Calculated properties

Task: estimate the HSE06@PBE result for Sr2MgWO6 (strontium magnesium tungstate) in I4/m (+2% biaxial strain in the (001) plane, other dimensions held).
Answer: calculated E_g^dir 4.751 eV
In the lab, unstrained Sr2MgWO6 (I4/m) shows an optical gap of 3.6 eV (onset of absorption, approximate).

Q: What does r2SCAN give for Cs2Sn2Cl3Br3 in Pmm2 (+1.2% biaxial strain in the (001) plane)?
A: The maximum first-shell bond length around bromine is 3.122 Å and the lattice strain perpendicular to the (001) planes is -1.124 %.

Q: What does RPBE give for Pb3ZrNb2O9 in P4mm (+1.6% uniaxial strain along [001])?
A: The calculated band gap E_g is 0.00 eV.

Q: What does LDA give for InN2Sc in P4/mmm?
A: The elastic stiffness coefficient c33 is 335.4 GPa, the elastic stiffness coefficient c44 is 133.0 GPa, the VRH Poisson's ratio is 0.247, the isotropic aggregate V_P is 7.517 km s⁻¹, the shear sound speed (polycrystalline) is 4.359 km s⁻¹ and the Debye temperature Θ_D from the average sound velocity is 634.5 K.

Q: What does PBEsol give for Al2BGaN4 in Pm?
A: The directional harmonic mean hole mass ⟨1/m_h*⟩⁻¹ is 0.684 m_e.

Q: What does EAM (force field) give for CoFe2Ni4Pd in C2/m (-0.75% uniaxial strain along [010])?
A: The ΔE vs. the undeformed cell is 0.170 meV atom⁻¹ and the stress along the uniaxial loading direction (positive for tension) is -0.587 GPa.

Q: What does PBEsol give for BrCs3I2 in P4/mmm?
A: The directional harmonic mean hole mass ⟨1/m_h*⟩⁻¹ is 1.029 m_e, the G_VRH is 8.10 GPa, the aggregate Young's modulus Y (VRH) is 20.29 GPa, the elastic stiffness coefficient c11 is 26.91 GPa and the elastic stiffness coefficient c12 is 6.81 GPa.

Task: estimate the LDA result for ClCuPSb in P3m1 (-2.25% biaxial strain in the (0001) plane).
Answer: ΔE vs. the undeformed cell 6.594 meV atom⁻¹ and direction-averaged in-plane stress σ_ip (positive for tension) -2.338 GPa